crystal & symmetry & theory & formation energy [eV/atom] \\
\hline
KMg4P3 & Cmcm & r²SCAN & -0.83 \\
paracostibite CoSbS & - & r²SCAN & -0.37 \\
YCoNi4 & Cmmm, #65 & r²SCAN & -0.25 \\
Ta2W6CoAl & Pmma, #51 & r²SCAN & -0.10 \\
Sn5Te6 & C2/m, #12 & r²SCAN & -0.23 \\
RbBaAu3 & Cmcm, #63 & r²SCAN & -0.60 \\
Li2Ni5O6 & P-3m1, #164 & r2SCAN+U+rVV10 & -1.39 \\
Pa3ZrN4 & Cmmm, #65 & r²SCAN & -1.81 \\
LiHgZn2BS5 & P1, #1 & r2SCAN+rVV10 & -0.77 \\
Y3Pt5Se & Pmmn, #59 & r²SCAN & -1.23 \\
TaPt8Cu3 & C2/m, #12 & r²SCAN & -0.35 \\
AgTaMo2S6 & Cmc2_1, #36 & r2SCAN+rVV10 & -0.95 \\